DFT results

Q: What does HSE06 give for Tc on Ga's site in wurtzite GaN in P63mc (charge +2, spin 1, about C3v symmetry, nucleus: Ga with 4 N at 1.94 to 1.96 Å, 5.53 Å from the atom with the most spin, mean of 3 alike)?
A: The ⁶⁹Ga quadrupole coupling constant is 5.90 MHz, the η is 0.66 and the spin density integrated over the atom's Voronoi cell is 0.000 electrons.

Q: What does PBEsol on HSE06 geometries give for the W_Hf-Va_Hf complex in monoclinic hafnium(IV) oxide in No. 14 (charge -3, spin 1/2, about C1 symmetry, nucleus: O with 1 W at 1.81 Å and 1 Hf at 2.06 Å, 1.81 Å from the atom with the most spin)?
A: The ¹⁷O isotropic hyperfine coupling constant is 1.95 MHz, the uniaxial hyperfine constant b of the oxygen-17 nucleus (A∥ = a + 2b) is 2.24 MHz, the electric quadrupole interaction constant eQV_zz/h of O-17 is 2.45 MHz and the spin density integrated over the atom's Voronoi cell is 0.007 electrons.

Q: What does PW6B95-D3(BJ)//ωB97X-D3(BJ) give for the gas-phase protolysis Ta((CH3)3CN)(N(CH3)2)3 + CH3OH → Ta((CH3)3CN)(N(CH3)2)2(CH3O) + HN(CH3)2 (remark: the same calculation in ωB97M-V missed its lab check on activation energies)?
A: The enthalpy of the singlet transition state relative to the separated reactants at 298 K is -19.3 kJ/mol.

Task: estimate the TASK on r2SCAN+rVV10 geometries result for tellurium-doped 2H-WS2 (P63/mmc) at a doping level of 3.7×10²⁰ atoms/cm³ (1% S-site substitution) (layered bulk crystal, periodic neutral dopants, pristine r2SCAN+rVV10 cell, no SOC) (remark: not checked against measurements).
Answer: free carriers per dopant in the host bands 0.00

Task: estimate the r2SCAN on HSE06 geometries result for the In_Ge-Va_Ge complex in germanium-I (at the measured lattice, charge 0, spin 1/2, about C2h symmetry, nucleus: Ge with 4 Ge at 2.45 to 2.46 Å, 6.34 Å from the atom with the most spin, mean of 2 alike) (remark: probably depends on the cell's size; sensitive to the k-mesh; the isotropic part lacks core polarization).
Answer: a_iso(⁷³Ge) -6.72 MHz and ⁷³Ge dipolar hyperfine constant T (A∥ = a_iso + 2T) -0.17 MHz

Q: What does ωB97M-V/SMD//B3LYP-D4 give for Si-N bond cleavage in Si(NHSiH3)(NH2)2-NHSiH3 (silicon nitride cluster model) by HO2⁻ in water, O-O bond of HO2⁻ retained (3 additional explicit water molecules, 1 M etchant, associative mechanism) (remark: this method missed its lab check; ωB97M-V's Si-N barriers are far below those from measured etch rates)?
A: The overall free-energy barrier ΔG‡ (25 °C, largest climb from the reactants or any earlier minimum) is 57.1 kJ/mol, the log10 of the pseudo-first-order Eyring rate constant per bond in s⁻¹ at 25 °C and 1 mol/L etchant is 2.8 and the log10 of the dilute-limit bimolecular TST rate constant per bond in M⁻¹ s⁻¹ at 25 °C is 2.8.

Q: What does harmonic transition-state theory on r2SCAN+rVV10//rev-vdW-DF2 give for the reaction Al(N(CH3)2)3* → Al(N(CH3)2)2* + N(CH3)2* on Al-terminated RuAl(100) precovered with 14.9 Al per nm² (A = 1.61 nm²) (remark: the same calculation in rev-vdW-DF2 missed its lab check on clean surfaces' barriers; the layer is metastable; may be too fast, as any rise to the separated fragments isn't counted)?
A: The reactive sticking coefficient at 300 °C (log10) is 0.0.

Q: What does PBEsol ΔSCF on r2SCAN+rVV10 geometries give for a Cl atom (bonded to In of the surface) of reacted HfCl4 (split into Cl3Hf (on In and O) and Cl (on In)) on hydroxylated bixbyite In2O3(111) substrate with 3.4 × 10¹⁴ bridging OH groups/cm² (surface coverage 0.56 nm⁻²) (remark: its lab check passed, but had no case like this; other products may be lower)?
A: The E_B(Cl 2p3/2) (adsorbate-free surface E_vac = 0, calibrated to one experimental line) is 202.10 eV.

Q: What does r2SCAN-D4//ωB97X-D3(BJ) give for gaseous Rh(NH2)2 (name: diamidorhodium) (remark: not checked against measurements; a ground state's spin is unsure; this method's vertical and adiabatic electronic energies are in an impossible order, so at least one is poor)?
A: The EA_ad is 1.17 eV.

Q: What does r2SCAN with semicore states give for an O atom (bonded to 2 In, 1 Ga and 1 Zn at 1.86 to 2.40 Å) in amorphous In-Ga-Zn-O (In:Ga:Zn = 3:2:1) (defect-free, melt-quenched sample 4) (remark: such values missed their lab check; a learned potential made the glass)?
A: The nuclear quadrupole coupling constant C_Q of ¹⁷O is 3.67 MHz.

Q: What does r2SCAN give for a Zn atom (bonded to 4 O; 3.74 Å from the defect) at interstitial H (charge +1; as a hydroxyl; nearest metals Zn at 2.4 Å, Zn at 2.5 Å, Zn at 2.6 Å, Ga at 2.9 Å and Zn at 3.2 Å) in amorphous In-Ga-Zn-O (In:Ga:Zn = 2:1:3) (remark: such values missed their lab check; a learned potential made the glass; includes a lasting rearrangement of the glass)?
A: The zinc-67 quadrupolar coupling C_Q is -22.6 MHz and the quadrupole asymmetry parameter η is 0.37.

Task: estimate the r2SCAN+rVV10 result for the reaction Ge-Se + CH3OH → Ge-OCH3 + H-Se of one molecule with one Ge-Se bond in a-GeSe (lowest of all such bonds tested) (remark: barely checked against measurements; a learned potential made the glass; probably about 0.2 eV too low, to judge by coupled cluster on molecules; a higher saddle may lie on the way).
Answer: transition state energy E_TS (referenced to the free gas and pristine glass) 0.50 eV

Q: What does r2SCAN+rVV10 give for a single W adatom on the Mo(110) surface alloy with 25 at.% Cu in the outermost layer (remark: the added element's arrangement is assumed)?
A: The shortest distance to an Mo atom at the transition state of the lowest-barrier hop is 2.27 Å, the height h at the TS of the most favorable hop, above the top atom of the clean surface is 1.72 Å, the Bader partial charge at the lowest-barrier hop's transition state is -0.06 e and the adatom local spin magnetic moment, magnitude, by Hirshfeld analysis at the saddle of the minimum-barrier hop is 0.00 μB.

Q: What does PBEsol give for yttrium-doped ZrO2 in the polar Pca2_1 phase, Y on 12.5% of cation sites with compensating V_O on 3.12% of O sites (coherently strained (001) film, -2% biaxial, disorder represented by one Zr28Y4O62 quasirandom cell, single ferroelectric domain, 1-axis long, 3-axis parallel to the fluorite-referenced polarization) (remark: not checked against measurements; a more distorted form of the stress-free polar phase is lower; linear only in small strains)?
A: The stiffness coefficient C11 is 308 GPa, the stiffness coefficient C22 is 369 GPa, the stiffness coefficient C33 is 398 GPa, the stiffness coefficient C23 is 157 GPa, the stiffness coefficient C13 is 117 GPa and the stiffness coefficient C12 is 195 GPa.

Task: estimate the HSE06-D3(BJ)//r2SCAN+rVV10 with a ωB97M-V cluster correction result for the etch step (*O)2SiF2 + HF(g) + H2O(g) → (*O)SiF3 + *OH + H2O(g) (HF breaking the Si-O back bond, with H2O as the proton's relay; once the site has reacted with 1 HF) on α-cristobalite SiO2(101) with 4.9 NH2 per nm² (1.63 nm² cell) (remark: not checked against measurements; the surface is metastable, as it has a lower form).
Answer: simultaneous adsorption energy of both reactant molecules (below zero when bound) -1.20 eV, overall reaction energy (isolated reactants to isolated products) -0.19 eV and reaction energy from separated reactants to adsorbed products -0.79 eV

Q: What does r2SCAN give for an O atom (bonded to 1 Ga and 2 Zn; 1.59 Å from the defect) at interstitial H (charge -1; as a hydroxyl; nearest metals Zn at 2.3 Å, Zn at 2.5 Å, Zn at 2.5 Å, Zn at 2.6 Å and Ga at 2.9 Å) in amorphous In-Ga-Zn-O (In:Ga:Zn = 1:1:4) (remark: such values missed their lab check; a learned potential made the glass; it may ionize in a larger cell; metals trap two of the electrons, and in HSE06 such forms are almost never as stable as charge +1; includes a lasting rearrangement of the glass)?
A: The nuclear quadrupole coupling constant C_Q of ¹⁷O is -4.22 MHz and the quadrupole asymmetry parameter η is 0.56.